First-principles data

PBE+D3 gives sodium carbonate (#12) an effective mass of electrons of 0.62 m_e. PBE+D3(BJ) gives S10Sn4Zr (#164) (-1.6% isotropic strain within the (0001) plane) a strain component in the direction normal to (0001) of 1.180 %. EAM (force field) predicts that Fe7Co (C2/m) (+1.5% uniaxial strain along [001]) has a strain-induced change in total energy of 2.250 meV/atom and a tension-positive uniaxial stress of 4.013 GPa. DFT-LDA predicts that ordered Al0.75In0.25P (#215) (+1% isotropic strain within the (001) plane) (remark: without LO-TO splitting) has a highest optical phonon frequency at Γ of 426 cm-1. GFN1-xTB (tight binding) gives ordered In0.5Ga0.5P0.5As0.5 (#156) (+2% isotropic strain within the (0001) plane) an atomic volume of 25 A^3/atom. GGA-PBE predicts that Ge2N4Si (#9) has an atomic volume of 11 A^3/atom. r²SCAN gives CsGa4H4Sr (#10) (remark: doubtful: it includes the strain energy of another functional's geometry) a formation energy from the elements of -0.3 eV atom⁻¹. PW91 predicts that trinickel silicide (#221) (cell parameters taken from Ni3Ge) has a K0 of 155 GPa. MACE-MPA-0 (machine-learned potential) gives BeHg2Zn2O5 (C2/m) an atomic volume of 13 A^3/atom. MACE-MPA-0 (machine-learned potential) gives Pt2Al3 (P-3m1) (-2.4% biaxial strain in the (0001) plane, other dimensions held) a softest optical mode frequency at q = 0 (negative if unstable) of 114.0 cm-1. MACE-MPA-0 (machine-learned potential) predicts that B6InP2Sb5 (#160) has an atomic volume of 19 A^3/atom. rigid-ion Morse (force field) gives CoMn2O3 (#71) (-0.8% isotropic strain within the (001) plane) an atomic volume of 10 A^3/atom.